Simulation summary

ordered Ba0.5Ca0.5TiO3 (No. 38) / RPBE / calculated band gap Eg 2.44 eV